Simulation summary

With DFT-PBEsol, we obtain for Hg2Zn3S5 (R3m) an elastic constant C13 of 48.65 GPa, an elastic constant C33 of 132.0 GPa, an elastic constant C44 of 21.18 GPa, a Poisson's ratio (Hill average) of 0.342, a longitudinal speed of sound in a polycrystal of 4.152 km/s and a transverse speed of sound in a polycrystal of 2.033 km/s. With DFT-PBEsol, we obtain for Co2Ag3 (R-3m) an elastic constant C13 of 88.30 GPa, an elastic constant C33 of 231.6 GPa, an elastic constant C44 of 41.71 GPa, a largest spin moment on one atom of 1.798 μB, a Poisson's ratio (Hill average) of 0.342 and a longitudinal speed of sound in a polycrystal of 4.630 km/s. Calculations on rhombohedral ordered Ca2NCl0.5I0.5 (R-3m) with DFT-PBEsol yield an elastic constant C13 of 26.94 GPa, an elastic constant C33 of 104.2 GPa, an elastic constant C44 of 31.95 GPa, a Poisson's ratio (Hill average) of 0.232, a longitudinal speed of sound in a polycrystal of 5.570 km/s and a transverse speed of sound in a polycrystal of 3.291 km/s. Calculations on tetragonal Ba2FeAuN (P4/mmm) with DFT-PBEsol yield an elastic constant C13 of 22.64 GPa, an elastic constant C33 of 252.9 GPa, an elastic constant C44 of 18.81 GPa, a largest spin moment on one atom of 0.494 μB, a Poisson's ratio (Hill average) of 0.294 and a longitudinal speed of sound in a polycrystal of 3.685 km/s. With DFT (LDA), we obtain for rhombohedral Pb2SnI6 (R-3m) an elastic constant C13 of 11.36 GPa, an elastic constant C33 of 23.19 GPa, an elastic constant C44 of 8.10 GPa and a Poisson's ratio (Hill average) of 0.289. With DFT-PBEsol, we obtain for rhombohedral HfNb3O6 (R-3) an elastic constant C13 of 102.8 GPa, an elastic constant C33 of 226.6 GPa, an elastic constant C44 of 85.60 GPa, a Poisson's ratio (Hill average) of 0.303, a longitudinal speed of sound in a polycrystal of 5.940 km/s and a transverse speed of sound in a polycrystal of 3.159 km/s. Calculations on ZnSiN2 (I-42d) with DFT (LDA) yield an elastic constant C13 of 174.1 GPa, an elastic constant C33 of 320.4 GPa, an elastic constant C44 of 179.8 GPa, a Poisson's ratio (Hill average) of 0.259, a longitudinal speed of sound in a polycrystal of 8.806 km/s and a transverse speed of sound in a polycrystal of 5.022 km/s. Calculations on trigonal ordered Mg0.5Cd0.5HOCl (P3m1) with DFT-PBEsol yield an elastic constant C13 of 23.41 GPa, an elastic constant C33 of 45.60 GPa, an elastic constant C44 of 6.37 GPa, a Poisson's ratio (Hill average) of 0.343, a longitudinal speed of sound in a polycrystal of 4.124 km/s and a transverse speed of sound in a polycrystal of 2.019 km/s. With HISS+SOC, we obtain for tetragonal LiAgZnSiSe4 (I-4) an elastic constant C13 of 37.20 GPa, an elastic constant C33 of 69.61 GPa, an elastic constant C44 of 21.93 GPa, a Poisson's ratio (Hill average) of 0.319, a longitudinal speed of sound in a polycrystal of 4.060 km/s and a transverse speed of sound in a polycrystal of 2.093 km/s. With DFT-PBEsol, we obtain for Au2CuSn (R3m) an elastic constant C13 of 94.46 GPa, an elastic constant C33 of 124.4 GPa, an elastic constant C44 of 12.85 GPa, a Poisson's ratio (Hill average) of 0.451, a longitudinal speed of sound in a polycrystal of 3.111 km/s and a transverse speed of sound in a polycrystal of 0.928 km/s. With DFT-PBEsol, we obtain for trigonal Sn2BO3Br (P321) an elastic constant C13 of 17.25 GPa, an elastic constant C33 of 39.92 GPa, an elastic constant C44 of 15.78 GPa, a Poisson's ratio (Hill average) of 0.301, a longitudinal speed of sound in a polycrystal of 3.562 km/s and a transverse speed of sound in a polycrystal of 1.900 km/s. Calculations on TaIr (P4/mmm) with DFT-PBEsol yield an elastic constant C13 of 222.9 GPa, an elastic constant C33 of 505.1 GPa, an elastic constant C44 of 150.6 GPa, a Poisson's ratio (Hill average) of 0.323, a longitudinal speed of sound in a polycrystal of 4.837 km/s and a transverse speed of sound in a polycrystal of 2.473 km/s.